Relaxed structures from a DFT study of interstitial O near the interface of amorphous HfO2 on amorphous InGaZn4O7

They can include metastable forms and reference structures, such as a clean host or a free molecule. Learned potentials proposed many of the starting structures, and made any amorphous part.

A periodic cell (Ga22Hf80In22O315Zn88), relaxed in HSE06:
527
Lattice="11 11 0 -11 11 0 0 0 26.5684" pbc="T T T"
O -6.588 8.607 0.109
O 4.405 8.613 0.132
O -0.043 7.11 0.545
O -0.044 18.114 0.545
O 2.963 17.474 0.646
O 2.955 6.482 0.659
In 1.475 2.514 0.846
In 1.483 13.52 0.844
O -4.21 8.963 0.907
O 6.781 8.961 0.911
O -1.269 9.493 0.879
O -1.28 20.495 0.881
Zn 0.172 10.789 1.049
Zn 0.155 21.791 1.048
Zn -3.652 7.094 1.096
Zn -3.646 18.094 1.102
O -4.826 5.538 1.307
O -4.826 16.543 1.318
Zn -8.127 8.373 1.4
Zn 2.873 8.37 1.444
O -9.119 9.975 1.425
Zn -5.08 12.784 1.419
Zn 5.897 12.791 1.429
O 1.292 4.473 1.464
O 1.881 9.971 1.471
O -5.828 10.972 1.504
O 5.173 10.973 1.507
O 1.306 15.48 1.463
In -3 10.501 1.568
In 7.986 10.504 1.565
O -0.131 1.581 2.02
Zn 4.43 6.033 1.975
O -0.123 12.587 2.016
Zn 4.424 17.014 1.96
Zn -7.671 11.069 2.146
Zn -0.827 7.91 2.179
Zn 3.331 11.072 2.162
Zn -0.829 18.914 2.18
O -3.167 12.423 2.282
O 7.821 12.43 2.268
Zn 5.542 9.141 2.493
Zn -5.452 9.159 2.482
O -8.371 12.866 2.468
O 2.631 12.874 2.473
O -5.59 14.213 2.59
O 5.389 14.234 2.585
O -2.111 4.111 2.691
Zn -4.089 4.365 2.704
O -2.104 15.116 2.69
Zn -4.084 15.364 2.706
Ga -1.698 2.352 2.763
O -2.568 7.232 2.778
O -6.757 7.817 2.844
Ga -1.688 13.358 2.761
O -2.564 18.234 2.784
O 4.235 7.809 2.884
Zn 1.48 5.173 3.208
Zn 1.481 16.174 3.213
O 3.462 5.414 3.604
O -3.951 9.955 3.57
O 7.052 9.951 3.57
O 3.462 16.437 3.621
Zn 0.989 1.844 3.715
O 0.113 6.499 3.661
Zn 0.992 12.849 3.72
In -7.259 14.21 3.727
In 3.739 14.213 3.745
O 0.117 17.497 3.667
O -0.744 9.164 3.923
O -0.729 20.163 3.921
O -7.021 10.573 4.003
O 3.973 10.588 4.019
In -1.961 5.694 4.122
In -1.959 16.696 4.129
O 1.729 3.525 4.428
Zn -2.791 8.657 4.406
Zn 8.214 8.663 4.423
Zn -5.226 11.222 4.397
Zn 5.775 11.193 4.417
O 1.733 14.534 4.438
O -1.045 1.87 4.499
O -1.036 12.876 4.498
O -3.917 4.875 4.627
Ga 3.61 7.038 4.61
O 2.182 8.352 4.582
O -3.912 15.875 4.627
Ga 3.657 18.089 4.552
O 2.197 19.345 4.6
Zn -0.867 10.939 4.723
Zn 10.137 10.934 4.728
Ga 0.399 7.944 4.777
Ga 0.406 18.94 4.782
O -5.989 13.075 5.04
O 5.018 13.072 5.044
O -9.724 11.305 5.095
O 1.269 11.304 5.098
Ga -8.263 10.035 5.175
Ga 2.727 10.028 5.175
Zn -4.636 14.363 5.503
Zn 6.364 14.363 5.503
O -2.727 7.187 5.663
O -5.947 7.401 5.693
O 5.035 7.381 5.718
O -2.726 18.186 5.67
Zn 1.038 4.676 5.904
O -0.966 4.951 5.855
Zn 1.032 15.672 5.926
O -0.969 15.949 5.865
Zn -1.443 3.052 6.096
Zn -4.485 6.143 6.088
O -2.106 10.431 6.117
O 8.891 10.416 6.113
Zn -1.44 14.051 6.1
Zn -4.483 17.145 6.083
O 2.37 6.083 6.225
O 2.333 17.065 6.332
O 5.993 10.83 6.405
O -4.996 10.863 6.389
O 0.079 7.932 6.58
O 0.063 18.931 6.578
Ga 1.184 1.347 6.65
Ga 1.185 12.334 6.66
O -3.236 13.424 6.745
O 7.761 13.414 6.74
Zn 5.304 8.949 6.842
Zn -5.649 8.994 6.764
Zn -6.334 12.328 6.78
Zn 4.669 12.305 6.774
O 0.454 2.988 6.923
O -7.69 9.528 6.885
O 3.264 9.495 6.894
Ga -3.322 11.517 6.949
Ga 7.67 11.499 6.944
O 0.456 13.975 6.932
O -5.648 15.501 6.894
O 5.349 15.515 6.901
In -1.549 6.564 7.31
In -1.55 17.561 7.326
Zn -0.833 9.562 7.353
O -8.153 12.141 7.411
O 2.853 12.117 7.407
Zn -0.831 20.563 7.37
Zn 3.707 5.323 7.457
Zn 2.001 7.668 7.549
Zn 3.689 16.291 7.502
Zn 1.951 18.62 7.582
O 0.121 0.284 7.712
O 0.121 11.273 7.724
O -3.379 5.532 7.993
O -3.386 16.541 7.993
O -4.672 8.347 8.369
O 6.271 8.341 8.44
In -4.438 14.685 8.447
In 6.564 14.665 8.435
Ga -8.338 10.459 8.471
Ga 2.659 10.452 8.493
O -5.775 13.042 8.522
O 5.236 13.018 8.512
Zn 0.624 3.887 8.725
O -0.329 5.583 8.715
O -1.636 8.392 8.738
O 7.699 11.254 8.75
Zn 0.635 14.886 8.727
O -0.326 16.574 8.734
O 3.494 6.881 8.767
O -3.319 11.262 8.757
O -1.621 19.386 8.752
O 1.467 20.077 8.841
O 2.587 4.156 8.909
O 1.464 9.078 8.877
O 2.6 15.147 8.92
O 3.49 17.894 8.876
Zn -7.699 13.366 9.224
Zn 3.321 13.359 9.218
Ga 0.253 0.918 9.444
Zn -6.379 8.359 9.477
Ga 0.24 11.919 9.453
In -4.269 6.461 9.618
O 4.177 10.243 9.634
O -6.81 10.257 9.604
Zn -5.26 11.534 9.596
Zn 5.739 11.505 9.599
In -4.269 17.501 9.613
Zn 4.555 8.309 9.689
O -0.306 2.582 9.824
In -3.323 9.345 9.815
In 7.707 9.346 9.834
O -8.95 11.766 9.833
O 2.042 11.793 9.828
O -0.325 13.588 9.815
O 5.345 15.904 10.044
O -5.648 15.937 10.058
In -0.117 8.94 10.256
In -0.063 19.93 10.287
In 3.299 5.546 10.414
Ga -0.745 5.939 10.438
O -0.905 10.874 10.381
O 10.132 10.864 10.377
Zn -2.767 12.359 10.444
Zn 8.252 12.364 10.409
O -3.663 14.129 10.421
O 7.361 14.136 10.399
In 3.299 16.517 10.465
Ga -0.727 16.928 10.466
O -2.581 6.126 10.884
O -4.953 7.984 10.864
O 6.223 8.042 10.949
O -2.571 17.12 10.867
O 0.466 7.153 11.084
O -4.118 10.987 11.093
O 6.911 10.999 11.084
O -6.983 13.133 11.071
O 4.059 13.122 11.059
O 0.537 18.119 11.065
Zn -5.47 14.37 11.378
Zn 5.567 14.363 11.384
O -2.091 8.859 11.493
In -7.664 10.997 11.541
In 3.315 11.031 11.545
O -2.015 19.871 11.503
Zn -2.552 4.269 11.613
O 3.723 7.326 11.572
Zn -2.593 15.284 11.634
O -0.548 4.564 11.658
O -0.589 15.561 11.713
Zn -0.238 2.632 11.796
Zn -0.262 13.631 11.772
O -9.396 9.823 11.945
O 1.564 9.915 11.966
O 2.415 4.722 12.135
Zn 2.02 8.059 12.103
O 2.295 15.629 12.09
O 3.704 17.914 12.097
Zn -1.572 10.609 12.243
Zn 9.46 10.634 12.234
Zn 2.052 18.973 12.181
O -1.936 12.588 12.295
O 9.067 12.599 12.259
Zn -8.301 13.695 12.442
Zn 2.721 13.702 12.409
Zn -2.762 18.4 12.514
Zn -2.671 7.367 12.586
Ga -5.831 7.949 12.577
Ga 5.15 8.01 12.588
O -6.29 9.733 12.589
O 4.708 9.813 12.621
Zn -4.638 10.791 12.948
Zn 6.38 10.805 12.927
O 0.996 1.867 13.033
Zn 0.608 5.49 13.002
O 0.993 12.88 12.989
Zn 0.571 16.445 13.057
O -5.872 14.991 13.211
O 5.151 15.043 13.195
O -4.458 7.037 13.439
O 6.485 6.988 13.417
O -2.803 4.091 13.532
O -7.258 11.931 13.463
O 3.66 11.994 13.475
O -2.826 15.099 13.56
Zn 3.488 16.148 13.639
O 1.454 7.173 13.714
Zn -9.938 10.915 13.699
Zn 1.028 10.887 13.715
O 6.487 12.634 13.737
Zn 3.461 4.968 13.803
O -4.468 12.614 13.809
Ga 8.22 13.26 13.813
O 1.37 18.129 13.788
O -1.462 6.621 13.949
O -0.803 9.953 13.878
Ga -2.742 13.271 13.86
O -1.496 17.674 13.866
O -0.787 20.979 13.892
Zn -4.474 5.09 14.001
Zn -4.517 16.063 13.996
O 7.149 9.546 14.237
Zn -0.26 8.084 14.315
O -3.835 9.601 14.288
Zn -0.281 19.117 14.287
O 2.906 3.149 14.439
O 2.938 14.253 14.409
O -0.002 4.33 14.486
O 4.482 8.149 14.629
Zn -6.915 10.261 14.614
Zn 4.04 10.299 14.584
O -0.071 15.294 14.638
O -6.5 8.206 14.739
Hf -6.211 13.22 14.705
Hf 4.777 13.273 14.675
O 2.179 9.743 14.928
O -8.809 9.752 14.893
Hf 1.125 13.713 14.987
Hf 1.064 2.739 15.138
O 9.245 12.465 15.1
O -1.697 12.533 15.178
Hf 8.715 10.307 15.321
Hf -1.721 16.279 15.335
Hf -1.691 5.121 15.38
Hf 2.558 7.715 15.404
Hf -2.259 10.332 15.372
Hf 2.569 18.739 15.417
O 3.054 5.75 15.515
Hf -4.482 7.841 15.532
Hf 6.485 7.827 15.494
O 3.076 16.784 15.47
O -3.692 5.904 15.632
O -10.073 11.851 15.616
O 0.969 11.878 15.609
O -3.737 16.895 15.622
O -6.222 11.686 16.038
O 4.725 11.705 16.008
O -2.991 3.678 16.142
O 0.626 7.881 16.131
O -2.547 8.381 16.133
O -5.887 14.78 16.055
O 5.062 14.787 16.061
O 0.595 19.089 16.142
O -2.546 19.336 16.082
O -2.783 14.775 16.24
O 7.438 11.458 16.424
O -0.731 9.989 16.598
O -3.446 11.465 16.568
O -0.886 21.097 16.725
O -0.602 3.348 16.792
Hf -9.754 10.245 16.823
O 1.822 14.322 16.816
O 2.034 3.213 16.872
O 5.827 9.097 16.947
Hf 1.315 10.289 16.874
O 5.358 6.549 17.007
O -5.606 6.578 17.01
O -5.131 9.108 17.006
Hf 8.644 12.972 17.137
Hf 3.376 15.636 17.137
O -1.155 17.05 17.113
Hf 3.447 4.642 17.198
O -1.26 6.014 17.158
O -8.127 8.738 17.197
O 2.894 8.742 17.19
Hf -2.246 13.075 17.217
Hf -4.406 4.726 17.373
Hf -0.92 8.04 17.429
Hf -4.373 15.704 17.382
Hf -0.965 19.059 17.453
Hf 5.81 11.068 17.625
Hf -5.142 11.068 17.675
O -0.321 3.8 18.125
O -9.016 11.582 18.085
O 1.959 11.703 18.081
O -0.741 14.512 18.067
Hf -6.525 7.933 18.177
Hf 4.472 7.911 18.182
O -0.844 1.225 18.34
O -0.837 12.024 18.29
O -3.733 13.846 18.331
O 7.289 13.915 18.327
O 3.002 6.23 18.397
O 2.996 17.226 18.351
Hf 1.048 2.209 18.546
Hf 0.918 13.305 18.515
O -6.055 15.265 18.547
O 4.891 15.269 18.506
O 0.335 9.37 18.625
O -3.293 16.814 18.732
O 0.274 20.409 18.654
O -3.341 5.856 18.804
O -2.233 8.65 18.928
O 4.752 9.868 18.95
O 7.569 11.367 18.872
O -2.289 19.685 18.901
O -6.271 9.88 18.963
O -3.505 11.263 19.03
O -5.898 12.489 19.225
O 5.102 12.48 19.176
O 2.334 14.793 19.212
Hf -1.43 16.096 19.196
O 2.38 3.78 19.264
Hf -1.446 5.252 19.266
O 0.286 6.836 19.36
O 0.324 17.864 19.353
Hf 9.401 10.627 19.523
Hf -1.637 10.597 19.57
O -5.378 7.447 19.838
O 5.64 7.426 19.835
Hf 1.856 5.652 20.126
Hf -6.778 14.222 20.131
Hf 4.201 14.223 20.084
Hf 1.864 16.673 20.094
O -2.272 3.628 20.302
Hf -3.355 7.692 20.292
Hf 7.67 7.693 20.3
Hf -3.778 12.972 20.32
Hf 7.246 13.002 20.273
Hf 1.068 8.757 20.365
O -2.335 14.629 20.382
Hf 1.065 19.754 20.361
O 0.679 1.975 20.531
Hf 4.366 10.961 20.537
O 0.644 12.988 20.517
O -8.593 10.289 20.582
O 2.404 10.297 20.557
Hf -6.636 10.956 20.562
O 2.733 7.56 20.683
O -0.043 15.668 20.732
O 2.751 18.561 20.658
O -0.037 4.674 20.754
O -2.001 12.118 20.841
O 9.001 12.113 20.824
O -2.002 17.405 20.927
O -2.004 6.424 20.962
O -0.115 10.326 21.047
O -0.11 21.334 21.046
O -5.065 14.407 21.131
O 5.925 14.404 21.086
O 3.597 5.001 21.221
O -7.648 12.646 21.201
O 3.352 12.65 21.173
O 3.58 15.973 21.197
O -2.641 9.512 21.289
O 8.372 9.519 21.255
O -4.832 11.511 21.434
O 6.197 11.496 21.362
Hf -0.96 2.73 21.554
Hf -0.971 13.73 21.572
Hf -6.304 7.381 21.677
Hf 4.703 7.372 21.675
Hf 1.596 11.702 21.835
O -6.277 9.438 21.903
O 4.718 9.445 21.883
Hf -9.398 11.684 21.867
O -0.023 7.977 22.066
O -0.026 18.985 22.063
O -4.283 7.983 22.161
O 6.72 7.997 22.155
O 1.418 5.92 22.341
O 1.411 16.927 22.322
Hf -0.756 5.889 22.504
Hf -0.766 16.889 22.465
O -5.231 5.877 22.63
O 5.778 5.888 22.645
O 7.89 13.551 22.629
Hf -4.393 10.037 22.721
Hf 6.597 10.05 22.697
O -3.123 13.525 22.679
Hf -1.102 9.849 22.844
Hf -1.107 20.858 22.834
O -0.145 1.15 22.938
O -0.143 12.148 22.938
O 1.765 3.252 22.98
O -9.353 9.725 23.03
O 1.643 9.727 23.007
O 1.744 14.242 22.959
Hf -4.425 15.069 22.983
Hf 6.553 15.057 22.955
Hf 2.958 15.667 23.142
O -0.678 3.928 23.191
Hf 2.98 4.677 23.166
O -0.686 14.939 23.195
O -2.704 5.477 23.442
O 3.591 7.263 23.372
Hf 1.567 7.712 23.446
O -2.706 16.488 23.438
O 3.58 18.268 23.368
O 8.292 10.884 23.534
Hf 1.553 18.707 23.456
O -2.699 10.871 23.564
O -6.351 14.483 23.64
O 4.633 14.475 23.615
O -2.14 8.249 23.776
O -8.639 11.988 23.806
O 2.371 11.989 23.782
O -2.149 19.266 23.774
Hf -3.874 7.069 24.09
Hf -3.879 18.082 24.09
O -5.251 11.586 24.231
O 5.747 11.597 24.194
Hf 0.559 2.459 24.486
O -0.015 6.72 24.474
O -4.916 8.884 24.498
O 6.069 8.893 24.492
Hf 0.558 13.456 24.487
O -0.026 17.722 24.471
Hf -3.222 12.498 24.649
Hf 7.769 12.494 24.637
O -0.206 9.666 24.738
O -0.215 20.673 24.737
Hf 4.075 12.878 24.841
Zn -1.849 4.116 24.882
O 2.482 5.668 24.879
Hf -6.925 12.881 24.856
O 7.186 14.556 24.943
Zn -1.838 15.129 24.893
O 2.473 16.664 24.861
Hf -9.149 10.423 25.027
Hf 1.855 10.428 25
O -3.793 14.572 24.973
O -1.448 2.091 25.094
O -1.437 13.09 25.103
O -5.387 6.108 25.243
O 5.612 6.119 25.253
O 2.167 8.409 25.267
O 2.155 19.396 25.28
Hf -7.079 7.147 25.464
Hf 3.919 7.155 25.48
O 2.417 2.899 25.601
Hf -1.133 8.095 25.64
O 2.416 13.896 25.589
Hf -1.136 19.098 25.636
O 0.003 4.1 25.728
O -7.313 11.019 25.748
O 3.69 11.016 25.734
O 0.01 15.099 25.733
O -2.796 7.001 25.903
O -2.8 18.009 25.903
O 0.837 11.88 26.048
O 0.823 0.886 26.052
Hf -5.42 10.177 26.054
Hf 5.574 10.171 26.056
Zn 5.92 15.39 26.247
O -3.696 11.376 26.309
O 7.302 11.364 26.286
Zn -5.079 15.399 26.259
Hf 1.1 5.637 26.401
O -5.869 13.596 26.369
O 5.129 13.589 26.362
Hf 1.101 16.643 26.396
